Calculations on Fe4 Sb2 Zr3 in #189 (under uniaxial strain of +4.5% in the [112̄0] direction) with GGA-PBE (remark: doubtful: the average over energy may be far from the value at the Fermi level itself, and can even change the other way) yield a DOS near EF (about ±0.2 eV) of 0.809 states/eV per atom.
With GGA-PBE, we obtain for an ultrathin sheet of niobium(IV) telluride a DOS near EF (about ±0.2 eV) of 1.031 states/eV per atom.